With HSEsol, we obtain for dhcp copper a calculated E_g of 0.00 eV. Experiment gives Cu (phase not stated) a band gap of 0 eV (a metal, no gap).
With r2SCAN+D3(BJ)-ATM, we obtain for hexagonal ScPt2Ga (P63/mmc, No. 194) a calculated E_g of 0.00 eV.
With rVV10, we obtain for monoclinic Bi4SOSe2Cl4 (Cm, No. 8) (+4.5% strain along [001], no Poisson relaxation) a calculated E_g of 1.35 eV.
With M06-SX, we obtain for orthorhombic Sr2Bi2O7 (Imma, No. 74) (-2.4% uniaxial deformation along [001]) a calculated E_g of 2.28 eV.
With PBEsol, we obtain for orthorhombic ordered PbSi0.25Ge0.75 (Pmm2, No. 25) a calculated E_g of 0.00 eV.
Calculations on HgBe4S5 (I-4m2) (-2% uniaxial strain along [110]) with GAM yield a calculated E_g of 2.41 eV.
With HSE06, we obtain for rhombohedral ordered LiMg0.5Hg0.5N (R3m, No. 160) a calculated E_g of 0.35 eV.
Calculations on trigonal ordered Mg0.25Zn0.75Se0.5Te0.5 (P3m1, No. 156) ((0001)-plane biaxial strain: -1.2%) with evGW@r2SCAN yield a calculated E_g of 2.28 eV.
With r2SCAN+SOC, we obtain for TiMo2Si2C5 (P3m1) a calculated E_g of 0.00 eV.
Calculations on CsRb3H4Se4 (P1) (-2% uniaxial strain along [100]) with MGGAC yield a calculated E_g of 3.94 eV.
With HSE06, we obtain for orthorhombic ordered In0.5Ga0.5P0.5Sb0.5 (P2221, No. 17) (keeping the InGaPAs lattice) a calculated E_g of 0.76 eV.
Calculations on Ti4SSe7 (P3m1) with LDA yield a calculated E_g of 0.00 eV.